Calculated properties

formula & space group & method & remark & mixing enthalpy with respect to C2/m In6Sb3Te2Se and C2/m In6Bi3Te2Se [meV/atom] \\
\hline
monoclinic BiIn6Sb2Te2Se & C2/m, No. 12 & WC & doubtful: it includes the strain energy of another functional's geometry & -0.540 \\